DFT results

[ωB97X-D3(BJ)] post-reactive complex for GaF₃ + AlI₃ → GaF₂I + AlFI₂ (ligand exchange, gas phase), spin-zero state: Ga-F internuclear distance for the bond broken in going from reactants to products = 4.08 Å, bond order (Mayer) of the Ga–F bond broken on going from reactants to products = 0.00, Al-I internuclear distance for the bond broken in going from reactants to products = 4.83 Å, bond order (Mayer) of the Al–I bond broken on going from reactants to products = 0.00, gallium–iodine distance for the bond that the reaction forms = 2.43 Å, Ga-I Mayer bond order (bond formed by the reaction) = 1.22
[ωB97X-D3(BJ)] transition state for the gas-phase ligand-exchange reaction GaF₃ + Si₂H₆ → GaHF₂ + SiH₃SiH₂F, singlet-state reaction: interatomic distance R(Ga-F) of the cleaving bond = 1.89 Å, Ga-F Mayer bond order (breaking bond) = 0.56, interatomic distance R(Si-H) of the cleaving bond = 1.75 Å, Si-H Mayer bond order (breaking bond) = 0.45, Ga-H distance (forming bond) = 1.67 Å, Mayer bond order between the bond-forming Ga and H atoms = 0.50
[PBE0-D3(BJ)] gaseous GaF3(PH3): interatomic distance between the central gallium atom and the fluorine atom of the ligand = 1.746 Å, interatomic distance between the central gallium atom and the phosphorus atom of the ligand = 2.476 Å, q_IAO of the central Ga = 1.36 e, QTAIM charge on the central Ga = 1.98 e
[PBE0-D3(BJ)] gaseous GaF3(CO): interatomic distance between the central gallium atom and the fluorine atom of the ligand = 1.732 Å, interatomic distance between the central gallium atom and the carbon atom of the ligand = 2.270 Å, q_IAO of the central Ga = 1.44 e, QTAIM charge on the central Ga = 2.06 e